DFT results

| compound | space group | case | theory | remark | result |
|---|---|---|---|---|---|
| InGa3SbAs3 | P1 | - | r2SCAN | - | compression modulus 62 GPa |
| indium gallium aluminum antimonide InGa$_{4}$Al$_{2}$Sb$_{7}$ | R3m | -4.5% biaxial strain in the (0001) plane | r2SCAN | - | strain energy E$_{s}$ 49.32 meV per atom; ⟨σ$_{∥}$⟩ (tension positive) -6.228 GPa |
| zinc lead titanium nitride ZnPbTi$_{4}$N$_{2}$ | P-6m2 | - | r²SCAN+SOC | - | theoretical E$_{gap}$ 0.00 eV |
| Cs2TeO2F4 | I4/mmm | - | SevenNet-l3i5 (machine-learned potential) | doubtful: the cell's symmetry or starting geometry may have kept it from a lower structure | G$_{VRH}$ 5.03 GPa; E$_{VRH}$ 13.44 GPa |